rhombohedral WNb2TaO6 in R3 was studied in HSE06, where its electronic density of states near the Fermi level (within about 0.4 eV) equals 0.430 states/eV per atom. Within LDA, Sr3GaO in Pm-3m is found to have a ΔHf of -1.39 eV per atom.